Calculated properties

Q: What does HSE06 give for RbNdW2O8 (20-1) (C2/c, monoclinic) (top layer O (out of 3 O), then 2 O (out of 3 O), W, O, RbNd, O, W, 3 O, 3 O and W, from the bulk band edges) (remark: 4f levels left out)?
A: The valence band maximum below the vacuum level is 7.66 eV.

Q: What does HSE06 give for Mg on In's site next to Si on In's site in bixbyite In2O3 (Ia-3) (remark: the host may rearrange around Mg_In–Si_In(+2); shallow levels aren't counted)?
A: The most positive stable net charge is 2 e.